MgO6Sc2Zr [R3] by diffusion Monte Carlo on cohesion (with LDA's fixed nodes, against r2SCAN) → cohesive energy correction ΔE_coh from diffusion quantum Monte Carlo -0.04 eV/atom
CCs5I4 [P-1] by diffusion Monte Carlo on cohesion (with LDA's fixed nodes, against r2SCAN) → cohesive energy correction ΔE_coh from diffusion quantum Monte Carlo 0.12 eV/atom
orpiment (As2S3) [P21/c] by diffusion Monte Carlo on cohesion (with LDA's fixed nodes, against r2SCAN+rVV10) → cohesive energy correction ΔE_coh from diffusion quantum Monte Carlo -0.16 eV/atom
BaI6MgNa2 [Pc] by diffusion Monte Carlo on cohesion (with LDA's fixed nodes, against r2SCAN) → cohesive energy correction ΔE_coh from diffusion quantum Monte Carlo 0.10 eV/atom